First-principles data

Q: What does r²SCAN give for W diffusion via vacancies in MoC (molybdenum carbide) (space group P-6m2) (occupying the Mo lattice site, associated with a missing Mo atom) (remark: not checked against measurements)?
A: The solute–vacancy binding energy (positive = attractive) is 0.00 eV.

Q: What does r²SCAN give for Ir migration by the vacancy mechanism in Ni2Si (space group Pnma) (on Ni's site, paired with a vacancy of Ni, axes b < a < c) (remark: not checked against measurements)?
A: The solute–vacancy binding energy (positive = attractive) is 0.24 eV.

Task: estimate the optB86b-vdW on r²SCAN geometries result for Mo diffusion via vacancies in RhSi (rhodium silicide) (space group Pnma) (Rh-site species + V_Rh pair, cell setting with b < a < c) (remark: not checked against measurements).
Answer: solute–vacancy binding energy (positive = attractive) 0.23 eV

Task: estimate the optB86b-vdW on r²SCAN geometries result for Cd diffusion via vacancies in TiTaN2 (titanium tantalum nitride) (space group I41/amd) (ordered-alloy cell, substitutional defect at N as a complex with a N monovacancy) (remark: not checked against measurements).
Answer: solute–vacancy binding energy (positive = attractive) 0.80 eV

Task: estimate the optB86b-vdW on r²SCAN geometries result for La diffusion via vacancies in intermetallic RuTi (space group Pm-3m) (starting from an La_Ru–V_Ru pair, whose minimum-energy arrangement puts La on the Ti sublattice) (remark: not checked against measurements; a structure wasn't relaxed in its final electronic state; may not be converged with the cell's size; the host rearranges differently round the pair and the lone vacancy).
Answer: solute–vacancy binding energy (positive = attractive) 1.30 eV

Task: estimate the RPBE on r²SCAN geometries result for Sn diffusion via vacancies in ZrSi2 (zirconium silicide) (space group Cmcm) (Si-site substitution with a V_Si partner, c < a < b setting) (remark: not checked against measurements).
Answer: solute–vacancy binding energy (positive = attractive) 0.04 eV

Task: estimate the r²SCAN result for Au migration by the vacancy mechanism in PtAl2 (space group Fm-3m) (on Al's site, paired with a vacancy of Al) (remark: not checked against measurements).
Answer: solute–vacancy binding energy (positive = attractive) 0.08 eV

Task: estimate the PBEsol on r²SCAN geometries result for Co migration by the vacancy mechanism in IrAl (space group Pm-3m) (on Ir's site, paired with a vacancy of Ir) (remark: not checked against measurements; may not be converged with the cell's size).
Answer: solute–vacancy binding energy (positive = attractive) -0.15 eV

Q: What does optB86b-vdW on r²SCAN geometries give for Os migration by the vacancy mechanism in MoSi2 (space group I4/mmm) (on Mo's site, paired with a vacancy of Mo) (remark: not checked against measurements; may not be converged with the cell's size)?
A: The solute–vacancy binding energy (positive = attractive) is 0.25 eV.

Task: estimate the r²SCAN result for In migration by the vacancy mechanism in NbSi2 (space group P6222) (on Si's site, paired with a vacancy of Si) (remark: not checked against measurements).
Answer: solute–vacancy binding energy (positive = attractive) 0.27 eV

Q: What does optB86b-vdW on r²SCAN geometries give for Ir diffusion via vacancies in NiSi2 (nickel silicide) (space group Fm-3m) (starting from an Ir_Si–V_Si pair, whose minimum-energy arrangement puts Ir on the Ni sublattice) (remark: not checked against measurements; may not be converged with the cell's size; the host rearranges differently round the pair and the lone vacancy)?
A: The solute–vacancy binding energy (positive = attractive) is -0.07 eV.

Task: estimate the r²SCAN result for Mg diffusion via vacancies in TaN (tantalum nitride) (space group P-62m) (occupying the Ta lattice site, associated with a missing Ta atom) (remark: not checked against measurements; may not be converged with the cell's size).
Answer: solute–vacancy binding energy (positive = attractive) -0.50 eV